MACE-MPA-0 (machine-learned potential) predicts that a (100)-oriented In3 Sc1 Zr2 surface in Cmmm, orthorhombic (8.8 Å thick layer) has a surface formation energy of 1.1 J/m^2.

PET-OMat-S (machine-learned potential) gives a (100)-oriented Pt1 Ta8 surface in I4/mmm, tetragonal (14.4 Å thick layer) a surface formation energy of 3.0 J/m^2.

DFT-PBEsol gives a (10-10)-oriented Hf1 Ru3 Zr2 surface in P-3m1, trigonal (3.9 Å thick layer) a surface formation energy of 2.6 J/m^2.

PET-OMat-S (machine-learned potential) gives a (100)-oriented Pb3 S2 Se1 surface in Immm, orthorhombic (4.2 Å thick layer) a surface formation energy of 0.2 J/m^2.